Calculated properties

Within PBEsol, NaInTe2 (C2) (remark: doubtful) is found to have a static dielectric constant of 15.